DFT results

According to DFT (PBEsol), ordered Sr$_{0.5}$Ba$_{0.5}$PbS$_3$ (I-42m) (external pressure of 3 GPa) (remark: doubtful) has an electronic density of states near the Fermi level (within about 0.2 eV) of 0.097 states/eV per atom.
At the DFT (PBE) level, Al$_2$In$_4$N$_3$P$_3$ (Cm) (sheared by +6.75% between the [010] and [100] axes) shows an average distance from each atom to its closest neighbor of 2.134 Å, a min. Al–1NN distance of 1.878 Å and a maximum first-shell bond length around aluminum of 2.010 Å.